First-principles data

Crystal	Symmetry	Method	Result
tetragonal Sc4TiAl3	P4/mmm	r²SCAN	elastic constant (C11) 170 GPa; elastic constant (C12) 1.5 GPa; elastic constant (C13) 66.5 GPa; elastic constant (C33) 109 GPa; elastic constant (C44) 85.9 GPa; elastic constant (C66) 23.9 GPa
tetragonal Zr2Co2Ag	P4/mbm	r²SCAN	elastic constant (C11) 198 GPa; elastic constant (C12) 92.5 GPa; elastic constant (C13) 96.2 GPa; elastic constant (C33) 187 GPa; elastic constant (C44) 58.5 GPa; elastic constant (C66) 67.9 GPa
monoclinic ZrV(PO4)2	C2/m	r2SCAN+U	elastic constant (C46) 9.6 GPa
tetragonal Er2Pd2In	P4/mbm	r²SCAN	elastic constant (C11) 143 GPa; elastic constant (C12) 77.5 GPa; elastic constant (C13) 76.8 GPa; elastic constant (C33) 131 GPa; elastic constant (C44) 46.5 GPa; elastic constant (C66) 42.2 GPa
hexagonal pentamolybdenum trisilicide	-	r²SCAN	elastic constant (C11) 439 GPa; elastic constant (C12) 174 GPa; elastic constant (C13) 149 GPa; elastic constant (C33) 436 GPa; elastic constant (C44) 109 GPa
monoclinic Ba2MgIn2	C2/m	r²SCAN	elastic constant (C11) 41.9 GPa; elastic constant (C12) 18.5 GPa; elastic constant (C13) 15.3 GPa; elastic constant (C22) 49.7 GPa; elastic constant (C23) 11.1 GPa; elastic constant (C33) 50.4 GPa
rhombohedral RbCd4AsP2	R-3m	r2SCAN+rVV10	elastic constant (C11) 94.9 GPa; elastic constant (C12) 38.0 GPa; elastic constant (C13) 23.4 GPa; elastic constant (C33) 62.8 GPa; elastic constant (C44) 21.0 GPa; elastic constant (C14) 3.7 GPa
C7H5CdN3S2	P21/c	r2SCAN+rVV10	elastic constant (C44) 4.9 GPa; elastic constant (C55) 5.5 GPa; elastic constant (C66) 9.0 GPa; elastic constant (C15) -0.6 GPa; elastic constant (C25) -1.3 GPa; elastic constant (C35) 0.4 GPa